First-principles data

With HSE, we obtain for C2 P1 Se1 Zr4 (space group P-6m2) (in the Ti4C2PSe lattice) a C33 of 652.9 GPa, a C44 of 311.3 GPa, a Poisson's ratio (Hill) of 0.295, a longitudinal wave velocity of the polycrystalline aggregate of 9.003 km/s, an aggregate shear-wave velocity V_S of 4.857 km/s and a Debye temperature derived from elastic moduli of 691.3 K.

Calculations on C22H17N (space group C2) (P = 4 GPa) with r²SCAN+D3(BJ) yield a calculated bandgap energy of 2.78 eV.

With DFT-LDA, we obtain for Cl1 H3 Sn1 (space group Cmc21) a reciprocal of the direction-averaged inverse hole effective mass of 1.653 mₑ.

Calculations on ordered Zr0.75Ti0.25As (space group P3m1) with HSE yield a calculated bandgap energy of 0.00 eV.

With HSE06+D3(BJ), we obtain for S4 Se1 Te1 Ti3 (space group P3m1) (P = 2 GPa) an average DOS within approximately ±0.2 eV of the Fermi level of 0.214 states/eV per atom.

With SOGGA, we obtain for Ca3 Ga1 In2 Mg3 (space group P-62m) a formation enthalpy of -0.35 eV/atom.

Calculations on Cd2 In1 Na1 Se4 (space group I-42m) with evGW@r²SCAN yield a calculated bandgap energy of 2.31 eV.

With GW (G0W0 from HSE06), we obtain for Mg3 O8 Si2 Sn1 (space group C2/m) ((100) plane strained biaxially by -1%) a calculated bandgap energy of 4.21 eV.

Calculations on Sc3 Zn4 (space group I4/mmm) with DFT-LDA yield a calculated bandgap energy of 0.00 eV.

Calculations on Bi1 S3 Sc1 (space group R3c) ((0001) plane strained biaxially by -2%) with HSE yield a calculated bandgap energy of 2.32 eV.

With vdW-DF, we obtain for C3 Ge4 Si1 (space group I-42m) ((100) plane strained biaxially by +4.5%) an E_strain of 41.86 meV atom⁻¹ and an average in-plane normal stress (+ tensile, − compressive) of 8.861 GPa.

Calculations on B1 Ni6 Sc2 (space group Fm-3m) (uniaxial strain ε = +0.8% along [110]) with r²SCAN yield an average DOS within approximately ±0.2 eV of the Fermi level of 0.662 states/eV per atom, an E_strain of -0.379 meV atom⁻¹ and a uniaxial stress σ (positive in tension) of -0.342 GPa.

Calculations on O8 Si1 W1 Y2 (space group I-4) with MACE-MPA-0 (machine-learned potential) yield a lowest optical phonon frequency at Γ (imaginary shown as negative) of -31.92 cm-1.

Calculations on alpha-Na2UO4 ([100]–[010] shear strain: +4.5%) with GGA-PBEsol yield a lowest optical phonon frequency at Γ (imaginary shown as negative) of 55.63 cm-1, a mean clamped-ion dielectric constant of 3.837 and a static refractive index n(0) averaged over directions of 1.959.

Calculations on Ba1 Cr1 F6 (space group R-3m) ((10-11)-layered antiferromagnetic order) with GGA-PBEsol yield a maximum site-projected spin moment of 1.895 Bohr magnetons and a total energy with respect to the ferromagnetically initialized calculation of 11.95 meV per Cr atom.

With DFT-LDA, we obtain for CoCu (space group Pm-3m) a net magnetic moment μ of 0.75 Bohr magnetons per atom.